Simulation summary

When Re on Mg's site in MgZn3Se4 (P-43m) (an ordered alloy) is calculated with r2SCAN meta-GGA (remark: the spin is unsure), the μ_Re in the PAW sphere at defect charge state q = 0 is 3.72 μB. We ran r2SCAN meta-GGA on Re replacing Si (Re_Si) in ZrSiO4 (I41/amd, #141) (remark: the spin is unsure) and found that its μ_Re in the PAW sphere at defect charge state q = +2 is 0.68 μB, its μ_Re in the PAW sphere at defect charge state q = +1 is 1.43 μB, its μ_Re in the PAW sphere at defect charge state q = 0 is 2.25 μB and its μ_Re in the PAW sphere at defect charge state q = -3 is 1.51 μB.